{"formula": "HfPt4S2Se8", "sg": "#8", "case": "sheet, 1 ML", "xc": "rVV10", "ionization potential [eV]": 5.39}
{"formula": "Sr2Au2Bi", "sg": "#127", "xc": "DFT-PBEsol", "density of states within about 0.4 eV of the Fermi level [states/eV per atom]": 0.514}
{"formula": "Zr2AuAg", "sg": "#123", "case": "(110) face, film thickness 4.3 Å", "xc": "DFT-PBEsol", "density of states within about 0.2 eV of the Fermi level [states/eV per atom]": 1.608}
{"formula": "NbCrP", "sg": "#189", "case": "(10-10) face, film thickness 5.5 Å", "xc": "DFT-r2SCAN", "magnetic moment [μB/atom]": 0.50}
{"formula": "ordered BaSe0.5Te0.5", "sg": "#166", "case": "(11-20) face, film thickness 14.3 Å", "xc": "DFT-HSE06", "calculated band gap [eV]": 2.29}
{"formula": "CrNiF6", "sg": "#148", "case": "Cl(F), site fraction 1/24", "xc": "DFT-PBEsol", "calculated widest gap near the Fermi level [eV]": 0.763, "calculated gap between filled and empty levels [eV]": 0.000}
{"formula": "CdZn2Se3", "sg": "#11", "case": "sheet, 1 ML", "xc": "HSE06+D3", "mean distance to the nearest neighbour [Å]": 2.541, "height between the outermost atoms [Å]": 3.198, "lattice constant a [Å]": 4.191, "lattice constant b [Å]": 12.68}
{"formula": "FeB-type HfSi", "sg": "Pnma", "case": "(001) surface, 5.2 Å film", "xc": "SevenNet-l3i5 (machine-learned potential)", "surface energy [J/m2]": 2.06}
{"formula": "Ga3Al2N4P", "sg": "Cm", "case": "Hg substituting for Al (site 1 of 2), 1 in 6", "xc": "TASK", "remark": "doubtful", "net spin moment of the cell [μB]": 0.336, "largest spin moment on one atom [μB]": 0.058}
{"formula": "Sr2SnO2S2", "sg": "#12", "case": "(010) face, film thickness 7.6 Å", "xc": "DFT-PBEsol", "surface energy [J/m2]": 0.77}
{"formula": "Cd2ZnWO6", "sg": "#14", "case": "Hg(Zn), site fraction 1/4", "xc": "SG4", "calculated widest gap near the Fermi level [eV]": 1.647, "calculated gap between filled and empty levels [eV]": 1.647}
{"formula": "NaLiNb2Se4", "sg": "#164", "case": "(10-10) face, film thickness 15.1 Å", "xc": "DFT-PBEsol", "work function [eV]": 4.33}